formula, symmetry, case, theory, remark, surface energy per unit area [J m⁻²]
trigonal Al4P2AsSb(11-20) surface, P3m1, thickness t = 10.0 Å, PBEsol+D3(BJ), doubtful: it includes the strain energy of another functional's geometry, 0.9
monoclinic TiAlV2C4(010) surface, C2/m, thickness t = 5.9 Å, HSEsol, doubtful: it includes the strain energy of another functional's geometry, 3.3
orthorhombic GaAlNAs(110) surface, P2221, thickness t = 7.1 Å, r2SCAN+rVV10, -, 0.5
orthorhombic BVO(010) surface, Pbcn, thickness t = 11.9 Å, r2SCAN+rVV10, -, 0.5
orthorhombic PtNiCu3(010) surface, Imm2, thickness t = 7.0 Å, DFT-HSE06, doubtful: it includes the strain energy of another functional's geometry, 1.6
tetragonal LaHfRh2(110) surface, P4/mmm, thickness t = 6.9 Å, DFT-r2SCAN, -, 1.2
tetragonal Pt2NiCu3(001) surface, I41/amd, thickness t = 11.0 Å, DFT-PBEsol, -, 2.1
Ti4C2O, C2/m, "(001) surface, 9.2 Å film", r2SCAN+D3(BJ), -, 2.8
OsAl2, I4/mmm, "(101) surface, 8.9 Å film", DFT (LDA), -, 2.7
monoclinic La3FeAu(010) surface, C2/m, thickness t = 5.7 Å, DFT-HSE06, doubtful: it includes the strain energy of another functional's geometry, 1.0
NaMg2AlSe4, I-42m, "(100) surface, 15.7 Å film", DFT-r2SCAN, -, 0.7
cubic Ti6CSb2(101) surface, Fm-3m, thickness t = 19.1 Å, HISS, doubtful: it includes the strain energy of another functional's geometry, 1.4
tetragonal Cd2OTe(110) surface, I-42d, thickness t = 6.1 Å, DFT (LDA), doubtful: it includes the strain energy of another functional's geometry, 0.5
trigonal TiMo2RuN4(11-20) surface, P-3m1, thickness t = 7.1 Å, DFT-PBEsol, -, 2.4
tetragonal Cu5Al2Si(100) surface, I4/mmm, thickness t = 9.4 Å, DFT-r2SCAN, -, 1.4
hexagonal BaCuSb(11-20) surface, P63/mmc, thickness t = 9.1 Å, DFT-r2SCAN, -, 0.7
tetragonal Co3CuAl4(110) surface, P4/mmm, thickness t = 8.0 Å, DFT-r2SCAN, -, 2.1
tetragonal Fe4IrAl5(110) surface, P4/mmm, thickness t = 6.1 Å, MACE-MPA-0 (machine-learned potential), -, 1.8
monoclinic Y6P5As(010) surface, C2/m, thickness t = 6.0 Å, r2SCAN+SOC, doubtful: it includes the strain energy of another functional's geometry, 1.7
rhombohedral BaRh2In(10-10) surface, R-3m, thickness t = 6.7 Å, DFT-HSE06, doubtful: it includes the strain energy of another functional's geometry, 1.1
tetragonal Zn2SnSiAs4(100) surface, I-42m, thickness t = 8.5 Å, DFT-PBEsol, -, 0.8
rhombohedral Nb2VWC3(11-20) surface, R3m, thickness t = 6.1 Å, DFT-PBEsol, -, 3.2
ThCr2Si2-type BaRu2As2(101) surface, -, thickness t = 3.9 Å, PET-OMat-S (machine-learned potential), -, 1.2
tetragonal VPd2Zn(110) surface, P4/mmm, thickness t = 3.9 Å, DFT-PBEsol, -, 2.0
rhombohedral Sc4RhInGa2(11-20) surface, R-3m, thickness t = 9.5 Å, DFT-HSE06, doubtful: it includes the strain energy of another functional's geometry, 1.1
monoclinic Ta2Nb4CN5(100) surface, C2/m, thickness t = 11.3 Å, DFT (LDA), doubtful: it includes the strain energy of another functional's geometry, 3.0
tetragonal CrTiZrN3(110) surface, I4mm, thickness t = 8.7 Å, DFT-r2SCAN, -, 1.1
hexagonal LiBaBi(11-20) surface, P63/mmc, thickness t = 5.0 Å, vdW-DF-cx, -, 0.7
triclinic Ag3Br2Cl2(110) surface, P-1, thickness t = 9.2 Å, mBEEF, doubtful: it includes the strain energy of another functional's geometry, 0.1
tetragonal ordered Cd0.5Zn0.5S(100) surface, P-4m2, thickness t = 5.9 Å, DFT-PBEsol, -, 0.5
monoclinic Pt4CuGa(100) surface, C2/m, thickness t = 5.5 Å, optPBE-vdW, doubtful: it includes the strain energy of another functional's geometry, 1.7
orthorhombic Y2CuGe6(010) surface, Amm2, thickness t = 8.0 Å, DFT-PBEsol, -, 1.0